First-principles data

tetragonal Ca1 Cu4 Mg2 in I4/mmm, (100) surface plane, thickness t = 16.4 Å by DFT-LDA → density of states within about 0.2 eV of the Fermi level 0.386 states/eV per atom